Calculated properties

m-HfO$_2$, tungsten-yttrium pair (W$_\text{Hf}$–Y$_\text{Hf}$), charge +1, atom: W with 7 O at 1.86 to 2.22 Å, part of the defect; DFT (r2SCAN); net Bader charge on W in the ground state: 3.04 e
interstitially incorporated W in amorphous TiO$_2$, charge state +6, ground-state site in each structural model, averaged over models; DFT (r2SCAN) (remark: a learned potential made the glass); net atomic charge of W from Bader analysis: 3.10 e; total spin magnetic moment: 0.0 Bohr magnetons
HfZrO4 (space group Pc), W on Hf's site next to Y on Hf's site, polar orthorhombic phase, Hf and Zr in alternate (001) planes, charge +1, atom: W with 7 O at 1.82 to 2.20 Å, part of the defect; DFT (r2SCAN); net Bader charge on W in the ground state: 3.04 e
bare W(110) surface, surface W atom (bonded to 10 W, and to Cl of the adsorbate; 0.1 Å above the adsorbate-free surface's top heavy atom; one of 2 alike) beside intact adsorbed Si(nPr)Cl3, adsorption density 0.88 nm⁻²; r2SCAN on r2SCAN+rVV10 geometries (remark: at best metastable, as a reacted form is lower); W Bader charge (ground state): 0.06 e; Q$_{Bader}$ of W (final state, incl. core-hole charge): -0.51 e
SiO$_2$(101) (α-cristobalite, single SiOH: 4.9 nm⁻²), W atom (in Cl3HSW; bonded to 3 Cl and S, and to O of the surface) of the adsorbed product of the step O-WCl4* + H2S → O-WCl3(SH)* + HCl (earlier: WCl5 binds at O-H and loses Cl as HCl), adsorption density 0.61 nm⁻²; r2SCAN on r2SCAN+rVV10 geometries (remark: the product may have lower forms); W Bader charge (ground state): 2.24 e; Q$_{Bader}$ of W (final state, incl. core-hole charge): 1.98 e; ground-state μ$_{spin}$(W): 0.79 Bohr magnetons; local spin moment m$_s$(W) with the core hole present: 0.72 Bohr magnetons; Bader electrons gained by the adsorbate upon core-hole creation (overestimates the charge transfer): 0.29
AlSc (space group Pm$\bar{3}$m), vacancy-mediated tungsten diffusion, starting from an W_Sc–V_Sc pair, whose minimum-energy arrangement puts W on the Al sublattice; DFT (r2SCAN); tungsten Bader net charge in the minimum-energy state: -1.95 e; magnetic moment of the tungsten atom in the minimum-energy configuration: 0 Bohr magnetons; defect relaxation volume in the ground state: -17.6 Å³; shortest W–Al interatomic distance in the most stable configuration: 2.75 Å; shortest W–Sc interatomic distance in the most stable configuration: 2.86 Å
interstitially incorporated W in amorphous SiO$_2$, charge state 0, ground-state site in each structural model, averaged over models; DFT (r2SCAN) (remark: a learned potential made the glass); net atomic charge of W from Bader analysis: 1.25 e; total spin magnetic moment: 1.5 Bohr magnetons
bare Co(0001) surface, W atom (in F5W; bonded to 5 F, and to Co of the surface) of the adsorbed product of the step WF6 → WF5* + F*, adsorption density 1.19 nm⁻²; r2SCAN on r2SCAN+rVV10 geometries (remark: the product may have lower forms); W Bader charge (ground state): 2.37 e; Q$_{Bader}$ of W (final state, incl. core-hole charge): 1.97 e; ground-state μ$_{spin}$(W): -0.36 Bohr magnetons; local spin moment m$_s$(W) with the core hole present: 0.63 Bohr magnetons; Bader electrons gained by the adsorbate upon core-hole creation (overestimates the charge transfer): 1.24
interstitially incorporated W in amorphous Zr$_2$Al$_2$O$_7$, charge state +5, ground-state site in each structural model, averaged over models; DFT (r2SCAN) (remark: a learned potential made the glass); net atomic charge of W from Bader analysis: 2.83 e; total spin magnetic moment: 1 Bohr magnetons
SiTi (space group Pnma), tungsten on the titanium site (W$_\text{Ti}$); DFT (r2SCAN); q$_{Bader}$(W): 0.20 e; W site moment, m(W): 0 Bohr magnetons; relaxation volume: -2.8 Å³; nearest W–Si separation: 2.54 Å; nearest W–Ti separation: 3.18 Å